DFT results

ScHf4Zn5 (P4/mmm) by PET-OMat-S (machine-learned potential) → bulk elastic modulus 105 GPa
Ag25Ge2 (No. 139), mid pair by OFR2 (remark: doubtful) → density of electronic states g(E) within roughly 0.4 eV on either side of the Fermi level 0.267 states/eV per atom
MgRh2Al (No. 225), neutral missing Mg atom, 32-site supercell, all Δμ = 0 relative to the elemental phases by DFT (LDA) (remark: doubtful: it includes the strain energy of another functional's geometry) → E_f 3.3 eV
Hf6FeSe2 (No. 157), substitutional I on the Se site, site fraction 1/6 by vdW-DF2 → density of electronic states g(E) within roughly 0.4 eV on either side of the Fermi level 0.716 states/eV per atom
NiAu2 (C2/m) by EAM (force field) → volume per atom 15 Å3/atom
(100)-oriented Y2RhAl4Ge2 surface (No. 139), slab thickness = 4.2 Å by HISS (remark: doubtful: it includes the strain energy of another functional's geometry) → γ_surf 1.5 J/m2
BaCuSb (P63/mmc), Te substituting for Sb, 1 in 8 by DFT-HSE06 → calculated largest Eg near the Fermi energy 0.304 eV, calculated gap between the highest occupied and lowest unoccupied levels 0.000 eV
(010)-oriented LaTl5Te4 surface (No. 12), slab thickness = 4.6 Å by DFT-PBEsol → ionization potential 4.7 eV
calcium iridate, slab cut parallel to the (001) plane, approximately 10 Å thick, with S on the outermost O sites by HISS → maximum local spin moment 0.614 μ_B
Ag2HgGeTeSSe2 (P1) by CAM-B3LYP (remark: doubtful) → calculated energy band gap 2.9 eV
(001)-oriented Sc6AlN7 surface (No. 12), slab thickness = 13.8 Å by mBEEF (remark: doubtful: it includes the strain energy of another functional's geometry) → γ_surf 1.9 J/m2
Ca2ScBiO6 (No. 14) by MS1 → conduction-band effective mass 0.72 mₑ
NiTa2O6 (P42/mnm), Bi substituting for Ta, 1 in 8 by DFT-HSE06 (remark: doubtful: it includes the strain energy of another functional's geometry) → energy of substitution 8.3 eV
YHfZn2 (P4/mmm), Li substituting for Zn, 1 in 16 by DFT-HSE06 → energy of substitution 1.0 eV
Zr3RhCu2Al3 (No. 157), neutral interstitial B, 27-atom simulation cell by DFT-r2SCAN → density of electronic states g(E) within roughly 0.4 eV on either side of the Fermi level 0.587 states/eV per atom
V2MoAl (No. 131), substitutional Cr on the Mo site, site fraction 1/8 by DFT-HSE06 → energy of substitution 1.3 eV
(010)-oriented Na2CrF4 surface (No. 14), slab thickness = 4.7 Å by SCAN+rVV10 → maximum local spin moment 3.683 μ_B
La2PdAs (No. 63) by DFT-PBEsol → calculated energy band gap 0.0 eV
(100)-oriented Zn3SSeTe surface (No. 44), slab thickness = 6.1 Å by rVV10 → ionization potential 5.3 eV
Cs2MgSnS4 (No. 121) by DFT (LDA) (remark: doubtful: it includes the strain energy of another functional's geometry) → formation energy from the elements -1.1 eV atom⁻¹
Ag2ZnAsS4 (I-4), neutral Ag vacancy (site 1 of 2), 32-atom cell, from the pure elements by DFT-r2SCAN → E_f 0.2 eV
Ti2Pt3Cu3 (No. 155), substitutional Zn on the Pt site, site fraction 1/12 by r²SCAN+SOC (remark: doubtful: it includes the strain energy of another functional's geometry) → energy of substitution 1.0 eV
(010)-oriented TiNb2Mo3 surface (No. 35), slab thickness = 11.3 Å by DFT-HSE06 → density of electronic states g(E) within roughly 0.2 eV on either side of the Fermi level 0.887 states/eV per atom
TlCuSe (No. 129), nanosheet, 1 monolayer by r²SCAN+rVV10 → formation energy from the elements -0.2 eV atom⁻¹